Calculated properties

| Crystal | Space group | Method | Remark | GeO<sub>2</sub>–TiO<sub>2</sub> mixing energy (Pbcn endmembers as reference) [meV per atom] |
|---|---|---|---|---|
| TiGe<sub>3</sub>O<sub>8</sub> | No. 3 | PET-MAD-S 1.6 (machine-learned potential) | - | 11.92 |
| TiGeO4 | Pnc2 | r²SCAN+rVV10 | doubtful: it includes the strain energy of another functional's geometry | 13.45 |